With DFT-HSE06, we obtain for a substitutional Cu impurity at the Si site in α-quartz silica (net spin 2 μB at charge -1 and 1 μB at charge -2) (remark: such barriers missed their lab check, and real ones can be far lower) an E_b (Marcus), electron capture, q = -1 of 1.38 eV. Calculations on a free-standing (010) film of 6 cation layers cut from polar orthorhombic (Pca21) HfO2 (polar axis c, with 2 × (O replaced by 2 F) on each face per 26 Å² cell) with r2SCAN+rVV10 (remark: not checked against measurements) yield a specific surface energy (mean of both faces, relative to the crystal and free HF and H2O at 0 K) of -1.04 J/m2, an E_rel w.r.t. bulk monoclinic P21/c, HF(g) and H2O(g) at 0 K of -238.8 meV per cation, a relative energy of the parent bulk polymorph, referenced to bulk monoclinic P21/c of 44.8 meV per cation, a surface reaction energy for HF on the bare film, per O swapped for 2 F with H2O eliminated (negative if downhill) of -2.765 eV, a vacuum-level difference ΔE_vac between the two sides (absolute value) of 0.00 eV and a Δ(E_vac − E_VBM) relative to the bare film (bulk VBM, mean of the two faces) of -0.17 eV. Calculations on Ta on Ge's site in rutile GeO2 (space group P42/mnm) with DD-RSH-CAM (remark: a further charge may be stable; this method missed its lab check) yield a most positive stable charge state of 1 e and a lowest stable defect charge state of 0.00 e. With ωB97M-V//ωB97X-D3(BJ), we obtain for the fragmentation of gaseous GaBr2I⁺ to GaBrI⁺ and a neutral Br atom (remark: not checked against measurements) a ΔE of dissociation at 0 K of 1.16 eV. Calculations on the reaction Mo(PhEt)2(g) + 16 O2(g) → Mo(s) + 16 CO2(g) + 10 H2(g) (PhEt: ethylbenzene) with r2SCAN+rVV10//rev-vdW-DF2 (remark: this method missed its lab check, putting depositions too far uphill) yield an electronic energy change of the reaction, ΔE of -60.78 eV, a reaction free energy ΔG(T = 200 °C, p_i = 1 bar for each gas) of -67.07 eV, a reaction free energy ΔG(T = 300 °C, p_i = 1 bar for each gas) of -68.09 eV and a reaction free energy ΔG(T = 400 °C, p_i = 1 bar for each gas) of -69.15 eV. With one-shot HSE06 on r2SCAN+rVV10 orbitals and geometries, we obtain for a free-standing (11-20)-cut membrane of corundum-structured Al2O3 (R-3c) comprising 6 cationic layers (indexed on a 4.8 × 4.8 × 13.0 Å cell, with 2 HCl taken up on each face per 36 Å² cell) (remark: not checked against measurements; sensitive to the arrangement of H; the k-mesh can miss a band edge) an E_ea relative to the bulk conduction-band edge (mean of both sides) of 1.56 eV. Calculations on a free-standing 1.83 nm thick (100) film of zirconium nitride (space group Fm-3m, no. 225) (8 atomic layers, 300 K, current along [001]) with DFT-r2SCAN (remark: not checked against measurements) yield a width-normalised Sharvin conductance G_Sh/W of 22.3 G₀/nm, a ballistic electrical conductance divided by cross-section area of 0.941 ×10¹⁵ S/m², a ballistic conductance per unit area relative to bulk of 0.896 and a conductivity ratio σ/σ_bulk assuming equal, constant relaxation times of 0.818. Calculations on an In atom (bonded to 4 O; to 6 O without the defect; 2.56 Å from the defect) at an O vacancy (charge +2; the missing O was bonded to 3 In and 1 Zn; nearest metals In at 2.1 Å, Zn at 2.5 Å, In at 2.6 Å, In at 2.6 Å and In at 3.5 Å) in a-In-Zn-O (cation ratio In:Zn = 1:1) with HSE06 on r2SCAN geometries (remark: such values missed their lab check, which had only other elements; a learned potential made the glass; includes a lasting rearrangement of the glass) yield a quadrupole coupling constant C_Q of ¹¹⁵In of -299 MHz. With HSE06-D3(BJ)//r2SCAN+rVV10, we obtain for the reaction SiH2* → SiH* + H* (decomposition of an adsorbed fragment; the group's H moves to a surface Si atom that is two bonds from its site) bridging the two atoms of one dimer (Si and Si) on otherwise clean Si(001)-2×1, with one P atom just under the site (2.36 nm² cell) (remark: not checked against measurements) a reaction energy (negative = exothermic) of -0.04 eV. With DFT-r2SCAN, we obtain for N on Si's site in beta-Si3N4 (space group P63/m) (net spin 0 μB at charge +1 and 1 μB at charge 0) a mass-weighted structural difference ΔQ = (Σ m_i ΔR_i²)^½ between charge states +1 and 0 of 2.96 amu^½ Å and a peak atomic displacement for the +1/0 charge-state pair of 0.41 Å. With unimolecular rate theory on ωB97M-V//PBE0-D3(BJ), we obtain for gaseous Sc(MeCp)3 (10 Pa in 100 Pa of N2) (remark: this method missed its lab check on main-group rates; faster routes may be missing) a log10 of the upper limit to the total single-step unimolecular decomposition rate in s⁻¹ at 100 °C of -14.6, a log10 of the upper limit to the total single-step unimolecular decomposition rate in s⁻¹ at 200 °C of -8.9, a log10 of the upper limit to the total single-step unimolecular decomposition rate in s⁻¹ at 300 °C of -5.0, a log10 of the upper limit to the total single-step unimolecular decomposition rate in s⁻¹ at 400 °C of -1.7 and a lower bound on the temperature at which the total one-step unimolecular decomposition rate reaches 0.01 s⁻¹ of 390 °C. With DFT-r2SCAN, we obtain for interstitial Mo in wurtzite GaN (space group P63mc) (net spin 0 μB at charge +4 and 1 μB at charge +3, in a metastable form at charge +3) (remark: a lower electronic state was found; such values missed their lab check) a structural relaxation energy of the q = +4 state from the atomic positions of the q = +3 state of 0.89 eV, a Huang–Rhys S of the final charge state +4 after a vertical transition at the geometry of charge state +3 of 30, an effective phonon frequency ħΩ for charge state +4 in the +4/+3 configuration coordinate diagram of 26 meV, a structural relaxation energy of the q = +3 state from the atomic positions of the q = +4 state of 0.90 eV, a Huang–Rhys S of the final charge state +3 after a vertical transition at the geometry of charge state +4 of 33 and an effective phonon frequency ħΩ for charge state +3 in the +4/+3 configuration coordinate diagram of 24 meV. Calculations on an isolated pair of neutral S and K atoms (lowest electronic state found, relative to the separate atoms) with scalar-relativistic MP2 (remark: not checked against measurements) yield a pair potential V(r) at r = 1.6 Å of 7.505 eV, a pair potential V(r) at r = 1.8 Å of 2.712 eV, a pair potential V(r) at r = 2 Å of 0.002 eV and a pair potential V(r) at r = 2.2 Å of -1.425 eV. Calculations on a Zn atom (bonded to 4 O; 3.88 Å from the defect) (the lower in coupling of 2 such) at an O vacancy holding one H (charge -1; as H on metal; the missing O was bonded to 4 Zn; nearest metals Zn at 1.8 Å, Zn at 1.8 Å, Zn at 2.2 Å, Zn at 2.7 Å and Zn at 3.3 Å) in a-Ga-Zn-O (cation ratio Ga:Zn = 1:5) with DFT-r2SCAN (remark: such values missed their lab check; a learned potential made the glass; metals trap two of the electrons, and in HSE06 such forms are almost never as stable as charge +1) yield a ⁶⁷Zn quadrupolar coupling constant C_Q of -14.0 MHz and an EFG tensor asymmetry of 0.62. Calculations on Ru(C6H6)(chd) adsorbed on Ru(10-11) (chd: 1,3-cyclohexadiene) with r2SCAN+rVV10//rev-vdW-DF2 (remark: the same calculation in rev-vdW-DF2 missed its lab check) yield an adsorption energy, with more negative values meaning stronger binding of -2.35 eV and an energy of formation from Ru(s), CH4(g) and H2(g) of 13.07 eV. With DFT-r2SCAN, we obtain for lutetium-doped Ga0.75Sc0.25N, hexagonal BN-like polymorph with planarity enforced, 8.33% cation-site doping (stress-free, one quasi-random Ga32Sc12Lu4N48 cell) (remark: not checked against measurements) a total energy difference with respect to the wurtzite phase of 224.3 meV per formula unit. With ωB97M-V/C-PCM//B3LYP-D4, we obtain for Ge–O bond cleavage in GeH3-OH by HF with H3O⁺ in aqueous solution (3 further explicit waters, etchant at 1 mol/L, its parts already together, associative path) (remark: this method missed its lab check; rough, as its top isn't a saddle) a free energy of activation ΔG_act (25 °C, max. rise from reactants or any prior minimum) of 20.0 kJ mol⁻¹ and a common logarithm of the transition-state theory (TST) rate per bond per second with 1 molar pre-associated etchant at 25 °C of 9.3. With transition-state theory on HSE06-D3(BJ)//r2SCAN+rVV10, we obtain for tetrakis(dimethylamido)molybdenum adsorbed on native oxide of Co metal (wurtzite CoO(0001) model, 5.7 bridging OH groups per nm²) (1.40 nm² cell, gas at 10 Pa) (remark: not checked against measurements; an electron probably moves on adsorption; includes a rearrangement of the surface) a log10 of the fractional coverage of physisorbed or chemisorbed intact molecules in equilibrium with the gas at 250 °C, not counting reactions of -5.9. With transition-state theory on CCSD(T)//ωB97M-V, we obtain for the gas-phase reaction AlCl3 + H2O → AlCl2(OH) + HCl (remark: not checked against measurements; the saddle lies below the separated products; the reactants first form a complex; the barrier from the reactants' complex may be much higher) a base-10 logarithm of the per-molecule reaction rate in s⁻¹ at 200 °C and p(co-reactant) = 100 Pa of 4.7, a base-10 logarithm of the per-molecule reaction rate in s⁻¹ at 300 °C and p(co-reactant) = 100 Pa of 4.5 and a base-10 logarithm of the per-molecule reaction rate in s⁻¹ at 400 °C and p(co-reactant) = 100 Pa of 4.3. With PBE0-D3(BJ)//ωB97X-D3(BJ), we obtain for the gas-phase dissociative ionization e⁻ + GeMe3 → GeMe2⁺ + CH3 + 2 e⁻ (remark: not checked against measurements) a minimum energy thermochemically required for the reaction at 0 K of 9.86 eV. With optB88-vdW//rev-vdW-DF2, we obtain for splitting of chemisorbed CH3N into adsorbed CH3 and a nitrogen adatom on Si-terminated TaSi2(10-12) (remark: not checked against measurements; the surface itself rearranges) a ΔE of reaction with adsorbates at infinite separation of -0.28 eV. With CCSD(T)//ωB97X-D3(BJ), we obtain for the gas-phase dissociative ionization e⁻ + Sb(iPr)Cl2 → Sb(iPr)Cl⁺ + Cl + 2 e⁻ (remark: not checked against measurements) a minimum energy thermochemically required for the reaction at 0 K of 11.18 eV. With transition-state theory on optB88-vdW//r2SCAN+rVV10, we obtain for bis(cyclopentadienyl)dihydridomolybdenum adsorbed on a full inhibitor layer of (dimethylamino)trimethylsilane (bound by SiMe3(NMe2) → SiC5H14N* + ½ H2; 2.0 per nm²), less one molecule per cell, on bare W(110) slab (1.48 nm² cell, gas at 10 Pa) (remark: not checked against measurements; with estimated vibrations) a log10 of the fractional coverage of physisorbed or chemisorbed intact molecules in equilibrium with the gas at 250 °C, not counting reactions of 0.0. Calculations on a substitutional Mn impurity at the Ga site in β-gallium oxide (space group C2/m, no. 12) (charge +1, spin 3/2, on the Ga site with 6 O at a mean 2.00 Å, about Cs symmetry, nucleus: Ga with 4 O at 1.82 to 1.89 Å, 3.31 Å from the atom with the most spin) with DD-PBE0 on HSE06 geometries yield a ⁶⁹Ga quadrupolar coupling constant C_Q of 17.4 MHz and a N↑ − N↓ in the atom's Voronoi cell of 0.003 electrons. With ωB97M-V/SMD//B3LYP-D4 with no outer waters, we obtain for [Fe(CH5N)(H2O)5]³⁺(aq) (octahedral, sextet, ligand bound by 1 amine N; ligand, in any protonation state: methylamine) a Wiberg bond order between iron and the ligand's amine nitrogen of 0.35, a smallest Fe–O(water) Wiberg bond index (WBI) of 0.22 and a largest Fe–water Wiberg bond order of 0.26. Calculations on a (223) slab of rhodium (space group Fm-3m, no. 225) (unreconstructed, vicinal to (111)) with DFT-PBEsol (remark: not checked against measurements) yield a specific surface energy of 2.70 J/m2. With r2SCAN-D4//ωB97X-D3(BJ), we obtain for gaseous TaO(NH2)2 (name: diamidooxotantalum) (remark: not checked against measurements) a vertical IE of 7.62 eV, an ionization energy (adiabatic) of 7.07 eV, a vertical electron affinity (VEA) of 0.54 eV, an adiabatic electron affinity EA_ad of 0.59 eV and a vertical detachment energy (VDE) of the anion of 0.63 eV. With optB88-vdW//rev-vdW-DF2, we obtain for CH3C(N)NC(CH2)CH2O* dissociation to CH3C(N)NC(CH2)CH2* + O* at the (111) surface of copper (remark: not checked against measurements) a ΔE of reaction with adsorbates at infinite separation of 0.30 eV. Calculations on the sublimation 1/2 Zr2(acac)2(OiPr)6(s) → ZrC14H28O5(g) (molecular crystal, space group P-1, 1 formula unit per primitive cell) with rev-vdW-DF2 (remark: this method missed its lab check on differences between like compounds; probably too high, as the crystal has no thermal expansion or disorder; the volume may be wrong, to judge by measurements) yield an entropy change on sublimation at 298 K and 1 bar of 307 J/(mol K). With DFT-r2SCAN, we obtain for an In atom (bonded to 5 O; to 6 O without the defect; 2.54 Å from the defect) at an O vacancy (charge +2; the missing O was bonded to 1 In, 1 Ga and 1 Zn; nearest metals Zn at 2.1 Å, In at 2.5 Å, Ga at 3.0 Å, Ga at 3.1 Å and Ga at 3.5 Å) in a-InGaZnO4 model prepared by cooling at 270 K/ps (remark: not checked against measurements; a learned potential made the glass; without the cell's charged background, about 0.2 eV higher per unit of positive charge; with the core hole its sign may differ) an initial-state In 1s core-level shift (CLS) from the mean In binding energy in the defect-free film of 0.38 eV and a change in the atom's initial-state In 1s binding energy on introducing the defect of 0.57 eV. Calculations on the initial uptake of bis(cyclopentadienyl)ruthenium after the inhibitor butanal (100 Pa; a layer with a one-molecule gap in each cell wherever it stays) on bare Ru(0001) surface versus a methylated amorphous SiO2 surface used to model SiOCH, with 2.8 Si-CH3 and 1.4 OH per nm² (precursor at 10 Pa) with transition-state theory on optB88-vdW//r2SCAN+rVV10 (no better than guessing on published processes) (remark: r2SCAN+rVV10 missed its lab check on sticking probabilities; first steps on ideal surfaces, not a film's selectivity; one patch of a glass that a learned potential made; the slab may have a lower form; this approach missed its lab check on selectivity; uptake on Ru(0001) may be too high; uptake on SiOCH may be too low) yield an orders of magnitude by which uptake on Ru(0001) is faster than on SiOCH at 150 °C of 19.1, an orders of magnitude by which uptake on Ru(0001) is faster than on SiOCH at 250 °C of 15.3 and an orders of magnitude by which uptake on Ru(0001) is faster than on SiOCH at 350 °C of 12.8. With B2GP-PLYP-D3(BJ)//ωB97X-D3(BJ), we obtain for the gas-phase dissociative ionization e⁻ + APTES → CH3CH2OSi(O)(OCH2CH3)CH2CH2CH2NH2 + C2H5⁺ + 2 e⁻ (parent molecule: (3-aminopropyl)triethoxysilane) (remark: not checked against measurements) a minimum energy thermochemically required for the reaction at 0 K of 11.94 eV.